- V₂CPb (P6₃/mmc, no. 194): GGA-PBEsol density of states within about 0.2 eV of the Fermi level 0.628 states/eV per atom, shear modulus (Hill average) 72.60 GPa, Young's modulus (Hill average) 185.8 GPa, elastic constant C11 257.8 GPa, elastic constant C12 113.2 GPa, elastic constant C13 76.41 GPa